Relaxed structures from a DFT study of these cases:
- bis(N,N'-diisopropylacetamidinato)manganese adsorbed on a full inhibitor layer of (dimethylamino)trimethylsilane (bound by SiMe3(NMe2) + H* → SiC3H9* + C2H7N; 2.8 per nm²) on amorphous SiO2 with 4.1 OH per nm²
- the reaction O-H* + Mn(iPr-amd)2 → O-Mn(iPr-amd)* + HiPr-amd (Mn(iPr-amd)2 = bis(N,N'-diisopropylacetamidinato)manganese) at a full inhibitor layer of (dimethylamino)trimethylsilane (bound by SiMe3(NMe2) + H* → SiC3H9* + C2H7N; 2.8 per nm²) on amorphous SiO2 with 4.1 OH per nm²
- the reaction O-[C3H9Si]* + Mn(iPr-amd)2 → O-Mn(iPr-amd)* + [C3H9Si]iPr-amd (Mn(iPr-amd)2 = bis(N,N'-diisopropylacetamidinato)manganese) at a full inhibitor layer of (dimethylamino)trimethylsilane (bound by SiMe3(NMe2) + H* → SiC3H9* + C2H7N; 2.8 per nm²) on amorphous SiO2 with 4.1 OH per nm²
- bis(N,N'-diisopropylacetamidinato)manganese adsorbed on a full inhibitor layer of (dimethylamino)trimethylsilane (bound by SiMe3(NMe2) + H* → SiC3H9* + C2H7N; 2.8 per nm²), less one molecule per cell, on amorphous SiO2 with 4.1 OH per nm²
- the reaction O-H* + Mn(iPr-amd)2 → O-Mn(iPr-amd)* + HiPr-amd (Mn(iPr-amd)2 = bis(N,N'-diisopropylacetamidinato)manganese) at a full inhibitor layer of (dimethylamino)trimethylsilane (bound by SiMe3(NMe2) + H* → SiC3H9* + C2H7N; 2.8 per nm²), less one molecule per cell, on amorphous SiO2 with 4.1 OH per nm²
- the reaction O-[C3H9Si]* + Mn(iPr-amd)2 → O-Mn(iPr-amd)* + [C3H9Si]iPr-amd (Mn(iPr-amd)2 = bis(N,N'-diisopropylacetamidinato)manganese) at a full inhibitor layer of (dimethylamino)trimethylsilane (bound by SiMe3(NMe2) + H* → SiC3H9* + C2H7N; 2.8 per nm²), less one molecule per cell, on amorphous SiO2 with 4.1 OH per nm²

They can include metastable forms and reference structures, such as a clean host or a free molecule. Learned potentials proposed many of the starting structures, and made any amorphous part.

A molecule (C11H26N2Si), relaxed in r2SCAN+rVV10:
40
C11H26N2Si
Si 1.374 -0.74 -1.684
C 2.901 0.276 -2.062
H 3.368 -0.083 -2.984
H 2.711 1.343 -2.185
H 3.634 0.164 -1.259
C 0.107 -0.587 -3.055
H -0.154 0.438 -3.318
H -0.814 -1.105 -2.778
H 0.495 -1.067 -3.957
C 1.921 -2.529 -1.664
H 2.192 -2.804 -2.688
H 1.134 -3.212 -1.34
H 2.8 -2.705 -1.042
C 1.303 -0.597 2.295
C 0.877 -1.286 1.002
C -0.295 -2.242 1.219
N 0.668 -0.328 -0.116
C -0.242 0.709 0.062
C -0.141 1.862 -0.915
N -1.068 0.682 1.038
C -2.004 1.766 1.258
C -3.366 1.373 0.688
C -2.1 2.026 2.758
H 2.126 0.096 2.108
H 0.478 -0.049 2.743
H 1.649 -1.353 3.003
H 1.729 -1.89 0.688
H -0.596 -2.709 0.279
H -1.15 -1.71 1.629
H 0.001 -3.034 1.911
H 0.073 2.779 -0.363
H -1.081 2.016 -1.448
H 0.653 1.736 -1.644
H -1.691 2.704 0.774
H -3.707 0.447 1.156
H -3.306 1.203 -0.389
H -4.109 2.152 0.875
H -2.817 2.821 2.973
H -1.129 2.317 3.162
H -2.421 1.117 3.271

A slab (C25H70MnN4O60Si32, net moment 5 μB), relaxed in r2SCAN+rVV10 with the first 34 atoms held:
192
Lattice="12.0481 0 0 -0.1842 12.0409 0 0 0 30" pbc="T T F"
H 6.495 8.504 6
H 1.397 2.37 6.221
H 5.891 4.253 6.189
H 11.44 11.547 6.236
O 0.269 11.591 6.618
O 0.771 2.226 6.933
O 8.161 3.645 7.092
H 10.633 4.226 7.212
Si 6.606 3.958 7.436
Si 6.571 8.685 7.449
Si 0.771 0.764 7.654
O 7.192 10.182 7.744
H 2.94 4.14 7.884
Si 9.444 3.98 8.027
O 5.941 2.668 8.148
O 7.549 7.546 8.092
O 5.076 8.57 8.086
O 2.237 0.405 8.21
O 6.488 5.182 8.481
O 9.145 0.083 8.704
O 11.695 0.874 8.784
O 9.067 5.368 8.81
O 3.884 10.753 8.875
O 9.703 2.679 8.951
Si 7.654 6.183 8.968
Si 7.948 10.878 9.001
Si 3.326 0.06 9.346
Si 10.2 1.178 9.301
Si 4.285 9.267 9.312
O 8.806 9.659 9.647
O 2.968 8.441 9.835
O 6.863 11.426 10.101
O 5.329 9.28 10.562
O 2.308 11.819 10.685
Si 3.014 4.304 9.327
O 3.045 5.9 9.448
O 4.471 1.161 9.661
Si 5.355 2.515 9.655
O 4.373 3.74 9.99
O 1.797 3.623 10.152
O 7.291 6.459 10.514
Si 2.862 7.019 10.567
O 6.541 2.637 10.756
O 10.333 1.099 10.908
Si 9.215 9.479 11.21
O 1.413 6.777 11.25
O 11.734 3.275 11.543
O 10.694 10.025 11.489
O 4.14 7.034 11.582
O 9.035 3.185 11.744
Si 1.301 3.33 11.669
O 9.011 7.963 11.709
Si 7.113 11.469 11.72
Si 10.448 2.378 11.912
Si 7.673 7.078 11.945
Si 4.972 8.403 11.919
Si 7.595 2.46 11.965
Si 2.003 0.3 12.132
O 7.889 0.876 12.075
O 8.208 10.368 12.091
O 1.974 1.936 12.203
O 0.318 11.84 12.375
O 6.409 7.958 12.534
O 1.694 4.59 12.646
Si 1.164 6.139 12.726
Si 11.377 10.653 12.816
O 5.918 11.19 12.782
O 3.981 9.25 12.872
O 7.982 5.938 13.035
O 11.695 6.163 13.297
O 2.757 11.631 13.256
O 10.692 1.894 13.424
O 7.058 2.871 13.438
O 0.168 9.403 13.41
O 1.922 7.227 13.684
O 10.296 11.335 13.83
Si 3.353 10.283 13.952
Si 1.113 8.49 14.359
Si 5.937 11.301 14.427
Si 10.209 0.775 14.487
H 4.267 3.304 14.564
Si 8.337 6.091 14.618
H 5.11 4.849 14.731
O 9.678 6.997 14.742
O 6.084 0.831 14.788
O 8.663 1.155 14.822
Si 7.25 1.94 14.769
Si 11.223 6.537 14.835
H 6.559 7.403 14.853
O 2.252 9.516 14.869
H 1.896 1.874 15.005
O 4.53 10.709 14.958
O 7.146 10.535 15.145
H 0.765 3.225 15.214
C 4.533 4.094 15.271
O 8.737 4.7 15.333
O 7.072 6.774 15.373
O 0.094 7.768 15.396
H 3.602 4.562 15.601
C 1.337 2.459 15.74
H 8.052 4.118 15.724
O 11.423 5.266 15.815
O 11.02 0.869 15.854
H 10.624 4.717 15.856
O 6.993 2.886 16.062
H 9.493 8.744 16.25
H 10.074 10.406 16.195
H 2.064 2.978 16.367
H 2.231 7.043 16.538
H 1.417 11.372 16.505
Si 5.515 3.423 16.702
C 9.406 9.722 16.719
Si 7.664 10.347 16.736
Si 0.243 1.38 16.784
H 3.945 6.659 16.769
H 4.433 1.183 16.871
H 3.343 8.276 17.147
C 3.097 7.215 17.179
H 6.471 8.194 17.16
H 8.586 0.618 17.341
C 0.99 11.915 17.353
C 4.643 2.012 17.549
H 6.285 5.645 17.463
H 5.456 9.6 17.514
H 6.844 0.43 17.575
C 6.47 9.198 17.585
H 9.77 9.64 17.748
C 7.622 11.967 17.66
H 9.998 5.865 17.838
H 8.295 6.376 17.808
H 3.688 2.369 17.947
H 11.046 3.214 17.911
C 5.985 4.715 17.946
H 0.362 11.216 17.912
H 2.004 0.171 18.002
H 1.332 5.27 17.95
H 2.98 4.636 18.069
C 11.575 2.312 18.23
H 5.222 1.637 18.396
C 9.233 6.441 18.359
H 9.552 7.486 18.364
C 2.254 5.302 18.539
H 6.819 4.36 18.559
H 5.153 4.936 18.618
C 2.769 6.736 18.594
H 6.722 9.112 18.646
H 3.092 10.173 18.577
H 7.782 11.75 18.721
H 10.872 1.682 18.783
H 0.313 2.626 18.922
H 3.698 6.754 19.19
N 1.744 7.526 19.243
H 4.027 8.904 19.362
H 2.032 4.928 19.541
C 3.17 9.565 19.482
C 1.911 8.769 19.686
H 8.816 4.895 19.781
C 9.087 5.962 19.795
H 11.049 11.079 19.821
H 7.022 6.63 20
H 3.36 10.236 20.319
N 10.364 6.148 20.444
Mn 0.012 7.314 20.399
N 0.851 9.225 20.357
H 1.412 11.244 20.367
C 7.982 6.738 20.513
H 8.245 7.8 20.536
C 0.783 10.548 20.938
C 11.393 11.051 20.857
H 10.17 3.362 21.184
H 11.485 0.012 21.282
C 10.83 5.377 21.424
H 10.733 10.379 21.414
H 7.864 6.403 21.546
H 2.138 4.084 21.607
H 0.668 3.144 21.887
C 10.091 4.167 21.921
N -0.035 5.779 21.878
H 9.03 4.382 22.052
C 1.391 3.814 22.357
C 1.261 10.537 22.391
H 2.292 10.186 22.463
H 2.428 6.36 22.661
H 1.202 11.533 22.837
H 10.494 3.803 22.863
C 0.715 5.077 22.897
H 0.637 9.857 22.976
H 1.895 3.266 23.157
C 1.757 6.035 23.461
H 0.051 4.781 23.724
H 1.279 6.922 23.878
H 2.354 5.558 24.24

A slab (C25H70MnN4O60Si32, net moment 5 μB), relaxed in r2SCAN+rVV10 with the first 34 atoms held:
192
Lattice="12.0481 0 0 -0.1842 12.0409 0 0 0 30" pbc="T T F"
H 6.495 8.504 6
H 1.397 2.37 6.221
H 5.891 4.253 6.189
H 11.44 11.547 6.236
O 0.269 11.591 6.618
O 0.771 2.226 6.933
O 8.161 3.645 7.092
H 10.633 4.226 7.212
Si 6.606 3.958 7.436
Si 6.571 8.685 7.449
Si 0.771 0.764 7.654
O 7.192 10.182 7.744
H 2.94 4.14 7.884
Si 9.444 3.98 8.027
O 5.941 2.668 8.148
O 7.549 7.546 8.092
O 5.076 8.57 8.086
O 2.237 0.405 8.21
O 6.488 5.182 8.481
O 9.145 0.083 8.704
O 11.695 0.874 8.784
O 9.067 5.368 8.81
O 3.884 10.753 8.875
O 9.703 2.679 8.951
Si 7.654 6.183 8.968
Si 7.948 10.878 9.001
Si 3.326 0.06 9.346
Si 10.2 1.178 9.301
Si 4.285 9.267 9.312
O 8.806 9.659 9.647
O 2.968 8.441 9.835
O 6.863 11.426 10.101
O 5.329 9.28 10.562
O 2.308 11.819 10.685
Si 3.013 4.305 9.329
O 3.027 5.9 9.464
O 4.469 1.163 9.661
Si 5.355 2.517 9.656
O 4.377 3.746 9.988
O 1.801 3.614 10.154
O 7.294 6.451 10.519
Si 2.854 7.024 10.579
O 6.539 2.634 10.761
O 10.337 1.097 10.906
Si 9.22 9.472 11.206
O 1.411 6.791 11.281
O 11.739 3.279 11.546
O 10.708 9.999 11.475
O 4.136 7.042 11.589
O 9.043 3.187 11.723
Si 1.307 3.332 11.673
O 9.009 7.958 11.707
Si 7.122 11.47 11.717
Si 10.452 2.379 11.904
Si 7.67 7.077 11.949
Si 4.97 8.41 11.922
Si 7.606 2.463 11.96
Si 2 0.301 12.131
O 7.896 0.877 12.079
O 8.218 10.369 12.085
O 1.974 1.937 12.209
O 0.311 11.843 12.36
O 6.409 7.966 12.531
O 1.702 4.592 12.648
Si 1.174 6.14 12.756
Si 11.386 10.64 12.797
O 5.925 11.187 12.775
O 3.985 9.258 12.881
O 7.976 5.955 13.061
O 2.747 11.631 13.259
O 10.687 1.887 13.412
O 7.1 2.884 13.44
O 11.715 6.146 13.355
O 0.205 9.41 13.392
O 1.936 7.227 13.713
O 10.276 11.31 13.788
Si 3.356 10.294 13.961
Si 1.131 8.504 14.368
Si 5.946 11.312 14.418
Si 10.225 0.746 14.462
H 4.301 3.377 14.45
Si 8.328 6.159 14.642
H 5.161 4.907 14.67
O 9.684 7.045 14.735
O 6.111 0.844 14.765
Si 7.281 1.948 14.769
H 6.597 7.534 14.83
O 8.696 1.163 14.85
Si 11.223 6.576 14.874
O 2.271 9.521 14.894
H 0.63 3.26 15
O 4.536 10.735 14.955
O 7.148 10.544 15.146
H 1.932 2.078 15.229
C 4.565 4.146 15.181
O 8.7 4.791 15.414
O 7.077 6.895 15.368
O 0.1 7.814 15.409
H 3.634 4.618 15.507
C 1.188 2.691 15.746
H 8.01 4.177 15.744
O 11.12 0.772 15.779
O 11.397 5.361 15.921
H 10.597 4.824 16.014
O 6.993 2.896 16.054
H 10.028 10.327 16.184
H 1.718 3.42 16.364
H 9.405 8.69 16.377
Si 5.486 3.434 16.631
H 4.366 1.205 16.721
Si 0.055 1.647 16.784
C 9.351 9.703 16.77
Si 7.627 10.373 16.751
H 3.602 6.622 17.032
H 1.839 6.863 17.043
H 6.311 8.291 17.136
H 1.473 11.837 17.102
H 8.588 0.639 17.348
H 10.173 3.112 17.286
C 4.543 2.032 17.411
H 6.322 5.602 17.476
H 6.838 0.491 17.552
C 6.388 9.274 17.6
H 5.396 9.736 17.594
H 3.568 2.412 17.73
C 2.714 6.677 17.666
C 7.604 12.006 17.656
C 1.014 0.388 17.76
H 9.8 6.442 17.754
H 9.726 9.689 17.797
C 10.984 2.665 17.872
C 5.905 4.695 17.918
H 8.092 6.796 18.095
H 2.574 5.705 18.153
H 3.064 8.712 18.185
H 5.046 1.645 18.3
H 0.151 11.737 18.265
H 11.508 3.477 18.382
H 1.651 0.852 18.516
H 5.013 4.976 18.481
C 9.083 6.691 18.538
H 10.511 2.033 18.628
H 6.631 4.289 18.626
H 6.679 9.128 18.644
C 2.868 7.769 18.718
H 7.741 11.792 18.721
H 9.374 7.658 18.959
H 4.978 7.355 19.071
H 8.805 4.675 19.196
N 1.636 7.86 19.472
H 2.767 10.281 19.456
C 9.107 5.639 19.637
C 4.053 7.471 19.637
N 10.466 5.556 20.123
H 3.862 6.545 20.188
H 2.252 3.375 20.271
H 7.102 6.099 20.35
Mn 0.153 6.674 20.314
C 1.333 8.886 20.269
C 2.111 10.171 20.318
H 11.102 10.954 20.256
H 0.86 2.292 20.358
H 4.2 8.27 20.367
H 1.443 11.031 20.354
H 9.267 3.238 20.652
C 8.118 6.007 20.744
H 9.89 9.762 20.738
C 10.954 4.563 20.863
C 1.61 2.814 20.956
N 0.281 8.646 21.047
H 10.765 2.439 21.15
C 10.659 10.443 21.114
N 0.163 4.774 21.247
H 8.405 6.968 21.181
H 2.726 10.201 21.222
C 10.166 3.344 21.254
H 2.221 2.068 21.471
H 8.11 5.263 21.543
H 10.177 11.192 21.75
C 0.951 3.782 21.945
C 11.713 9.647 21.889
H 2.653 5.091 22.122
H 9.868 3.417 22.304
H 0.42 10.353 22.267
H 0.32 3.197 22.63
H 10.338 8.225 22.74
C 2.009 4.496 22.776
C 11.081 8.949 23.086
H 2.635 3.785 23.318
H 1.542 5.172 23.493
H 11.837 8.407 23.657
H 10.586 9.663 23.747

A slab (C25H70MnN4O60Si32, net moment 5 μB), relaxed in r2SCAN+rVV10 with the first 34 atoms held:
192
Lattice="12.0481 0 0 -0.1842 12.0409 0 0 0 30" pbc="T T F"
H 6.495 8.504 6
H 1.397 2.37 6.221
H 5.891 4.253 6.189
H 11.44 11.547 6.236
O 0.269 11.591 6.618
O 0.771 2.226 6.933
O 8.161 3.645 7.092
H 10.633 4.226 7.212
Si 6.606 3.958 7.436
Si 6.571 8.685 7.449
Si 0.771 0.764 7.654
O 7.192 10.182 7.744
H 2.94 4.14 7.884
Si 9.444 3.98 8.027
O 5.941 2.668 8.148
O 7.549 7.546 8.092
O 5.076 8.57 8.086
O 2.237 0.405 8.21
O 6.488 5.182 8.481
O 9.145 0.083 8.704
O 11.695 0.874 8.784
O 9.067 5.368 8.81
O 3.884 10.753 8.875
O 9.703 2.679 8.951
Si 7.654 6.183 8.968
Si 7.948 10.878 9.001
Si 3.326 0.06 9.346
Si 10.2 1.178 9.301
Si 4.285 9.267 9.312
O 8.806 9.659 9.647
O 2.968 8.441 9.835
O 6.863 11.426 10.101
O 5.329 9.28 10.562
O 2.308 11.819 10.685
Si 3.013 4.305 9.329
O 3.027 5.9 9.464
O 4.469 1.163 9.661
Si 5.355 2.516 9.656
O 4.376 3.745 9.988
O 1.8 3.614 10.153
O 7.293 6.451 10.518
Si 2.855 7.024 10.579
O 6.539 2.634 10.761
O 10.337 1.096 10.906
Si 9.221 9.473 11.206
O 1.411 6.791 11.281
O 11.739 3.278 11.548
O 10.708 9.999 11.476
O 4.137 7.041 11.589
O 9.042 3.186 11.724
Si 1.306 3.331 11.673
O 9.009 7.958 11.706
Si 7.122 11.468 11.718
Si 10.452 2.377 11.905
Si 7.67 7.078 11.948
Si 4.97 8.41 11.922
Si 7.606 2.461 11.96
Si 1.999 0.301 12.131
O 7.896 0.876 12.079
O 8.219 10.369 12.086
O 1.974 1.936 12.21
O 0.311 11.842 12.36
O 6.41 7.966 12.531
O 1.703 4.592 12.647
Si 1.175 6.14 12.755
Si 11.388 10.639 12.799
O 5.926 11.184 12.777
O 3.984 9.258 12.88
O 7.977 5.955 13.06
O 2.746 11.63 13.258
O 10.685 1.884 13.413
O 7.101 2.881 13.441
O 11.715 6.148 13.353
O 0.208 9.408 13.39
O 1.938 7.225 13.714
O 10.281 11.307 13.795
Si 3.355 10.293 13.96
Si 1.133 8.502 14.368
Si 5.944 11.308 14.42
Si 10.226 0.744 14.465
H 4.294 3.396 14.453
Si 8.33 6.16 14.64
H 5.181 4.912 14.655
O 9.686 7.047 14.734
O 6.112 0.84 14.767
Si 7.281 1.944 14.769
H 6.603 7.542 14.833
O 8.695 1.156 14.851
Si 11.224 6.576 14.872
O 2.27 9.521 14.895
H 0.623 3.264 14.977
O 4.532 10.735 14.956
C 4.577 4.165 15.176
O 7.14 10.532 15.151
H 1.918 2.088 15.265
O 8.701 4.793 15.412
O 7.08 6.898 15.368
O 0.103 7.813 15.41
H 3.657 4.655 15.508
C 1.165 2.717 15.75
H 8.013 4.176 15.739
O 11.119 0.779 15.784
O 11.4 5.361 15.918
H 10.599 4.824 16.012
O 6.997 2.894 16.052
H 10.016 10.348 16.229
H 1.684 3.463 16.357
H 9.407 8.699 16.367
Si 5.495 3.447 16.626
H 4.35 1.232 16.716
Si 0.013 1.697 16.791
C 9.336 9.701 16.786
Si 7.607 10.357 16.76
H 3.545 6.639 17.125
H 10.096 3.143 17.222
H 1.785 6.891 17.188
H 6.32 8.255 17.15
H 1.402 11.886 17.186
H 8.538 0.633 17.348
C 4.535 2.057 17.406
H 6.389 5.594 17.473
H 6.792 0.459 17.567
C 6.374 9.245 17.604
H 5.375 9.689 17.583
H 3.564 2.45 17.722
C 7.566 11.989 17.664
C 0.958 0.474 17.824
C 10.902 2.72 17.831
H 9.92 6.409 17.809
C 2.671 6.657 17.781
H 9.695 9.662 17.818
C 5.93 4.704 17.91
H 8.213 6.834 18.065
H 2.532 5.655 18.203
H 5.031 1.665 18.297
H 11.4 3.548 18.343
H 5.035 5.02 18.449
H 3.027 8.653 18.439
H 0.084 11.86 18.362
H 1.606 0.959 18.557
H 10.422 2.091 18.586
H 6.623 4.278 18.638
C 9.175 6.683 18.558
H 6.658 9.115 18.652
H 7.715 11.78 18.729
C 2.852 7.671 18.903
H 9.485 7.634 19.001
H 8.786 4.677 19.184
H 4.982 7.297 19.169
H 1.949 10.429 19.235
C 9.097 5.626 19.649
N 1.648 7.702 19.706
C 4.068 7.322 19.764
N 10.419 5.493 20.218
H 7.073 6.165 20.247
H 3.921 6.339 20.223
H 11.128 10.773 20.217
C 1.97 10.101 20.276
C 1.282 8.771 20.413
H 0.733 2.211 20.475
H 9.115 3.204 20.612
H 2.15 3.263 20.562
Mn 0.149 6.539 20.566
H 4.204 8.045 20.57
H 9.883 9.593 20.644
H 3.019 10.02 20.565
C 8.058 6.025 20.7
H 1.503 10.87 20.885
C 10.824 4.47 20.965
H 10.57 2.34 21.13
C 10.61 10.3 21.054
C 1.444 2.679 21.16
H 8.36 6.968 21.165
N 0.259 8.53 21.231
C 9.989 3.254 21.258
N 0.006 4.642 21.45
H 7.971 5.275 21.487
H 10.067 11.073 21.605
H 1.998 1.889 21.676
C 11.594 9.556 21.96
C 0.728 3.602 22.15
H 9.647 3.279 22.296
H 0.249 10.289 22.383
H 2.422 4.877 22.53
H 10.161 8.148 22.737
H 0.037 2.994 22.751
C 1.728 4.252 23.097
C 10.86 8.897 23.12
H 2.306 3.5 23.638
H 10.297 9.63 23.699
H 1.216 4.889 23.82
H 11.564 8.391 23.783

A slab (C9H36O60Si32), relaxed in r2SCAN+rVV10 with the first 34 atoms held:
137
Lattice="12.0481 0 0 -0.1842 12.0409 0 0 0 27.5" pbc="T T F"
H 6.495 8.504 6
H 1.397 2.37 6.221
H 5.891 4.253 6.189
H 11.44 11.547 6.235
O 0.269 11.591 6.618
O 0.771 2.226 6.933
O 8.161 3.645 7.092
H 10.633 4.226 7.212
Si 6.606 3.958 7.436
Si 6.571 8.685 7.449
Si 0.771 0.764 7.654
O 7.192 10.182 7.743
H 2.94 4.14 7.884
Si 9.444 3.98 8.027
O 5.941 2.668 8.148
O 7.549 7.546 8.092
O 5.076 8.57 8.086
O 2.237 0.405 8.21
O 6.488 5.182 8.481
O 9.145 0.083 8.704
O 11.695 0.874 8.784
O 9.067 5.368 8.81
O 3.884 10.753 8.875
O 9.703 2.679 8.951
Si 7.654 6.183 8.968
Si 7.948 10.878 9
Si 3.326 0.06 9.347
Si 10.2 1.178 9.301
Si 4.285 9.267 9.312
O 8.806 9.659 9.647
O 2.968 8.441 9.835
O 6.863 11.426 10.101
O 5.329 9.28 10.562
O 2.308 11.819 10.685
Si 3.013 4.302 9.329
O 3.031 5.897 9.464
O 4.471 1.162 9.661
Si 5.357 2.515 9.658
O 4.377 3.742 9.991
O 1.799 3.611 10.152
O 7.289 6.45 10.516
Si 2.856 7.023 10.578
O 6.541 2.632 10.766
O 10.341 1.096 10.906
Si 9.218 9.472 11.206
O 1.413 6.785 11.28
O 10.704 10 11.477
O 11.742 3.276 11.564
O 4.137 7.042 11.589
O 9.048 3.182 11.74
Si 1.31 3.328 11.674
O 9.011 7.956 11.701
Si 7.121 11.469 11.718
Si 10.456 2.369 11.916
Si 7.671 7.078 11.943
Si 4.972 8.41 11.922
Si 7.609 2.457 11.966
Si 1.997 0.298 12.13
O 7.906 0.873 12.076
O 8.212 10.362 12.087
O 1.974 1.932 12.21
O 0.311 11.835 12.365
O 6.412 7.967 12.529
O 1.721 4.586 12.645
Si 1.189 6.133 12.756
Si 11.389 10.629 12.801
O 5.926 11.204 12.783
O 3.993 9.262 12.882
O 7.982 5.955 13.052
O 2.747 11.632 13.255
O 10.692 1.863 13.421
O 7.098 2.869 13.448
O 11.737 6.128 13.368
O 0.209 9.392 13.383
O 1.953 7.223 13.707
O 10.285 11.288 13.807
Si 3.356 10.297 13.957
Si 1.143 8.497 14.362
Si 5.941 11.315 14.427
Si 10.228 0.725 14.475
H 4.309 3.518 14.574
Si 8.349 6.18 14.625
H 5.258 5.004 14.715
O 9.709 7.06 14.712
O 6.117 0.842 14.802
Si 7.29 1.942 14.783
H 6.653 7.601 14.831
O 8.698 1.143 14.854
Si 11.24 6.574 14.879
O 2.272 9.523 14.887
H 0.618 3.235 14.996
O 4.525 10.748 14.957
H 1.889 2.019 15.212
O 7.124 10.512 15.152
C 4.651 4.287 15.273
O 8.719 4.819 15.406
O 7.114 6.937 15.355
O 0.127 7.804 15.415
H 3.766 4.816 15.635
C 1.176 2.66 15.738
H 8.042 4.179 15.714
O 11.11 0.752 15.803
O 11.385 5.369 15.941
H 10.574 4.845 16.02
O 7.044 2.91 16.061
H 1.743 3.378 16.335
H 9.271 8.594 16.417
H 9.955 10.218 16.373
Si 5.601 3.549 16.691
H 4.39 1.383 16.824
Si 0.033 1.65 16.802
Si 7.52 10.306 16.778
C 9.22 9.582 16.871
H 6.207 8.221 17.152
H 1.448 11.853 17.207
H 10.117 3.084 17.273
H 8.492 0.568 17.355
H 6.74 0.43 17.549
C 4.616 2.201 17.511
H 6.686 5.637 17.462
H 5.23 9.667 17.45
C 6.223 9.228 17.568
C 7.503 11.944 17.67
C 0.987 0.433 17.834
H 3.665 2.621 17.85
C 10.955 2.696 17.86
C 6.148 4.813 17.933
H 9.518 9.491 17.919
H 11.476 3.548 18.301
H 5.123 1.792 18.387
H 0.128 11.811 18.38
H 5.284 5.236 18.45
H 1.624 0.939 18.564
H 6.423 9.142 18.639
H 10.526 2.101 18.67
H 6.798 4.359 18.685
H 7.631 11.749 18.739
